Calculated properties

| Crystal | Symmetry | Case | Method | Remark | Result |
|---|---|---|---|---|---|
| Ga₆P₂AsSb₃ | P3m1, trigonal | under uniaxial strain of +3.6% in the [0001] direction | PET-MAD-S 1.6 (machine-learned potential) | - | energy relative to the unstrained cell 10.74 meV/atom; uniaxial stress, positive in tension 3.821 GPa |
| ordered ScSe₀.₅Te₀.₅ | P6₃/mmc, hexagonal | - | r2SCAN+rVV10 | - | density of states within about 0.2 eV of the Fermi level 0.563 states/eV per atom |
| CdMg₂CaO₄ | Cmmm, orthorhombic | - | r2SCAN+D3(BJ)-ATM | doubtful | hole mass (harmonic mean over directions) 0.934 m_e |
| K2ZrO3 | Cmmm | - | r2SCAN meta-GGA | - | energy of formation -2.6 eV per atom |
| Al₂Mn₄ScLaMg₂ | C222, orthorhombic | - | AM05 | - | energy of formation 0.2 eV per atom |
| HgBeS₂ | R3m, rhombohedral | - | DFT (PBEsol) | - | energy of formation -0.5 eV per atom |
| Al5N2As2Sb | R3m | - | EV93 | doubtful | density of states within about 0.2 eV of the Fermi level 0.181 states/eV per atom |
| K2NiF4-type Rb2ZnF4 | I4/mmm | - | PET-MAD-S 1.6 (machine-learned potential) | - | volume 17 Å³ per atom |
| Ir₂HfSc₂ | P-3m1, trigonal | under uniaxial strain of +0.75% in the [11-20] direction | DFT (PBEsol) | without LO-TO splitting | top optical phonon 257 cm⁻¹ |
| GaNb₃ | Pmmn, orthorhombic | - | HSE06 hybrid DFT | - | energy of formation -0.2 eV per atom |
| MgPd5Se | P4/mmm | - | LAK | - | volume 17 Å³ per atom |
| Li₈SF₆ | R-3, rhombohedral | - | DFT (PBEsol) | - | volume 11 Å³ per atom |
| 3R-molybdenum(IV) sulfide | R3m, rhombohedral | - | PBE0 | - | calculated band gap 2.1 eV |
| VCrTi2Ta2C6 | C2 | - | r2SCAN+rVV10 | doubtful | net moment 0.1 μB per atom |
| InBiSb₂Te₆ | Imm2, orthorhombic | - | r2SCAN meta-GGA | - | volume 32 Å³ per atom |
| ZrSnCl₆ | R-3, rhombohedral | - | AM05 | - | elastic constant C13 8.04 GPa; elastic constant C33 25.53 GPa; elastic constant C44 14.42 GPa; Poisson's ratio (Hill average) 0.146; longitudinal speed of sound in a polycrystal 2.675 km/s; transverse speed of sound in a polycrystal 1.723 km/s |
| CaAgKSeS | P-1, triclinic | - | r2SCAN+D3(BJ) | - | mean electron mass 0.60 electron masses |
| AuCuBa₂ | P6₃/mmc, hexagonal | under uniaxial strain of +0.75% in the [1-100] direction | r2SCAN meta-GGA | - | lattice constant a 4.641 Å; lattice constant c 16.57 Å; density 5.781 g/cm³; mean distance to the nearest neighbour 3.016 Å; shortest distance from Au to its first shell of neighbours 2.669 Å; longest distance from Au to its first shell of neighbours 2.680 Å |
| HgTl2Cl2 | I4/mmm | - | r2SCAN meta-GGA | - | highest zone-centre vibration of the computed cell 182.3 cm⁻¹ |
| ZnSrBa₂ | P4mm, tetragonal | - | DFT (PBEsol) | - | elastic constant C13 7.12 GPa; elastic constant C33 21.60 GPa; elastic constant C44 10.20 GPa; Drude plasma energy (mean over directions) 3.170 eV; Drude plasma energy (in the basal plane) 3.281 eV; Drude plasma energy (along c) 2.935 eV |
| ordered AlP₀.₆As₀.₄ | Imm2, orthorhombic | - | GFN1-xTB (tight binding) | without LO-TO splitting | top optical phonon 417 cm⁻¹ |
| HgCa₂P₂ | I4/mmm, tetragonal | - | BLYP | - | elastic constant C44 -5.86 GPa |
| AuMg₂N | R3m, rhombohedral | - | rMGGAC | - | density of states within about 0.2 eV of the Fermi level 0.126 states/eV per atom |
| Lu | P63/mmc | +1% biaxial strain in the (11-20) plane | r2SCAN meta-GGA | without LO-TO splitting | top optical phonon 123 cm⁻¹ |